Simulation summary

Q: What does B3LYP-D4/C-PCM with 12 explicit outer waters give for [Cu(SO₄)(H₂O)₅]⁰(aq) (octahedral, doublet, ligand bound by 1 sulfuryl O; ligand, in any protonation state: sulfate)?
A: The mean bond length from Cu to the ligand's sulfuryl O is 1.983 Å, the mean bond length from Cu to water is 2.199 Å, the number of hydrogen bonds donated to the outer waters is 8 and the number of hydrogen bonds accepted from the outer waters is 6.